{"compound": "rhombohedral InGaSeTe", "space_group": "R3m", "system": "+3% biaxial (0001) strain at constant perpendicular cell length", "method": "r²SCAN", "calculated Eg [eV]": 0.34}
{"compound": "hexagonal Ta₄VN₅", "space_group": "P-6m2", "system": "-0.8% (0001) biaxial strain", "method": "MACE-MPA-0 (machine-learned potential)", "volume per atom [Å³/atom]": 10.4}
{"compound": "cubic RuRhAl₂", "space_group": "Fm-3m", "method": "r²SCAN", "compression modulus [GPa]": 220}
{"compound": "monoclinic IrMn", "space_group": "C2/m", "system": "-1.5% (001) biaxial strain", "method": "GGA-PBEsol", "density of electronic states g(E) within roughly 0.4 eV on either side of the Fermi level [states/eV per atom]": 0.941, "largest atomic spin magnetic moment [Bohr magnetons]": 2.344, "E_strain [meV atom⁻¹]": 9.686, "mean in-plane normal stress in the tension-positive convention [GPa]": -8.133}
{"compound": "orthorhombic chromium niobate (CrNbO₄)", "space_group": "Cmmm", "system": "alternating spin-up and spin-down (001) planes", "method": "r²SCAN", "largest atomic spin magnetic moment [Bohr magnetons]": 2.397}
{"compound": "trigonal CoAgCu₂Al₆", "space_group": "P3m1", "system": "shear strain of +4.5% between the [1-100] and [11-20] directions", "method": "GGA-PBEsol", "calculated Eg [eV]": 0.00}
{"compound": "Mo2S3Se", "space_group": "P3m1", "method": "PBE+D3(BJ)", "compression modulus [GPa]": 61}
{"compound": "cubic MoOS", "space_group": "F-43m", "system": "shear strain of +1.8% between the [001] and [110] directions", "method": "GGA-PBE", "net magnetic moment μ [μ_B/atom]": 0.67}
{"compound": "LiLaVO4", "space_group": "P4/nmm", "system": "no spin", "method": "PBEsol+U", "remark": "doubtful", "density of electronic states g(E) within roughly 0.4 eV on either side of the Fermi level [states/eV per atom]": 0.228}
{"compound": "SnSeTe", "system": "sheet", "method": "GGA-PBE", "remark": "without LO-TO splitting", "highest-frequency Γ mode without LO–TO splitting [cm-1]": 217}
{"compound": "orthorhombic Ba₃Ti₂SnO₉", "space_group": "Cmmm", "system": "shear strain of +3.38% between the [010] and [100] directions", "method": "mBJ", "calculated Eg [eV]": 3.06}
{"compound": "trigonal Nb₂Pb₄C₃Ge₃", "space_group": "P3m1", "method": "SCAN", "calculated Eg [eV]": 0.00}
{"compound": "monoclinic Sc₄In₃GaN₈", "space_group": "Pm", "method": "GGA-PBEsol", "hole effective mass mh* harmonically averaged over directions [m₀]": 0.521}
{"compound": "L12 Fe₃Ni", "space_group": "Pm-3m", "system": "-3.6% biaxial (111) strain at constant perpendicular cell length", "method": "GGA-PBEsol", "calculated Eg [eV]": 0.00}
{"compound": "CrVS4", "space_group": "P2/m", "system": "-3% biaxial strain in the (001) plane", "method": "PBE+D3(BJ)", "calculated Eg [eV]": 0.00}
{"compound": "tetragonal LaIrGe₃", "space_group": "I4mm", "system": "+1% (001) biaxial strain", "method": "r²SCAN", "volume per atom [Å³/atom]": 20.2}